Computed values

## CrRhPdPt (space group P4mm)
r²SCAN results
11 component of the elastic stiffness tensor in Voigt notation: 408 GPa
12 component of the elastic stiffness tensor in Voigt notation: 82.7 GPa
13 component of the elastic stiffness tensor in Voigt notation: 154 GPa
33 component of the elastic stiffness tensor in Voigt notation: 311 GPa
44 component of the elastic stiffness tensor in Voigt notation: 117 GPa
66 component of the elastic stiffness tensor in Voigt notation: 63.7 GPa